Calculated properties

When the (11-20) facet of black dioptase (copper metasilicate) (R-3) (top layer 2 O, then Si) is calculated with r²SCAN, the surface energy is 1.01 J/m2. We ran r²SCAN on the (130) BaAgScSe2S surface (Cmcm) (top layer Ag, then BaS) and found that its surface energy is 0.42 J/m2. When the (112) SrGa4 surface (I4/mmm) (top layer Ga, then SrGa2) is calculated with r²SCAN, the surface energy is 0.69 J/m2. When the (10-11) facet of yttrium scandate (YScO3) (R-3) (top layer O, then Sc) is calculated with r²SCAN, the surface energy is 1.57 J/m2.